formula	system	functional	remark	¹⁷O quadrupolar coupling constant C_Q [MHz]
low-density amorphous InGaZnO4 (4.75 g/cm³)	O atom (bonded to 2 In and 1 Ga; 3.94 Å from the defect) at interstitial H (charge +1; as a hydroxyl; nearest metals In at 2.6 Å, In at 2.6 Å, Ga at 2.8 Å, Zn at 3.4 Å and In at 3.5 Å)	HSE06 on r2SCAN geometries	such values missed their lab check; a learned potential made the glass	5.25